Simulation summary

1. As$_{2}$LiSrZn (space group I$\bar{4}$m2, tetragonal), on the lattice of SrPdZnAs2: r2SCAN meta-GGA density of electronic states g(E) within roughly 0.2 eV on either side of the Fermi level 0.396 states/eV per atom
2. Al$_{7}$Ta$_{6}$ (space group R$\bar{3}$m, rhombohedral), -2% uniaxial strain along [11-20]: PET-OMat-S (machine-learned potential) E(ε) − E(0) 5.078 meV/atom, applied uniaxial stress (σ > 0 for tension) -5.109 GPa
3. Cu$_{3}$FeHf$_{4}$ (space group Pmmm, orthorhombic): DFT (PBEsol) lattice constant a 3.114 angstrom, unit-cell edge length b 4.531 angstrom, length of lattice vector c 9.017 angstrom, mass per unit volume 12.54 g/cc, average nearest-neighbor distance 2.699 angstrom
4. SSb (space group P$\bar{3}$m1, trigonal), +0.5% biaxial strain in the (0001) plane: DFT-LDA E(ε) − E(0) 0.366 meV/atom, ⟨σ$_{∥}$⟩ (tension positive) 0.498 GPa
5. Au$_{2}$FeIn (space group Pmmm, orthorhombic), +3% uniaxial strain along [100]: HSE03 density of electronic states g(E) within roughly 0.4 eV on either side of the Fermi level 0.338 states/eV per atom, largest atomic spin magnetic moment 3.397 μ_B, E(ε) − E(0) 0.814 meV/atom, applied uniaxial stress (σ > 0 for tension) 0.947 GPa
6. CHf$_{2}$Mg (space group R3m, rhombohedral): HISS theoretical bandgap energy 0.0 eV
7. RuPd2Si4 (space group R-3m): DFT (PBEsol) ΔH$_{f}$ -0.4 eV atom⁻¹
8. Bi$_{4}$HfPt$_{4}$Zr$_{2}$ (space group I$\bar{4}$2m, tetragonal), on the lattice of HfZr2Pt4Sb4: HSE06 hybrid DFT average nearest-neighbor distance 2.680 angstrom, average distance from the Bi site to its first coordination shell 2.877 angstrom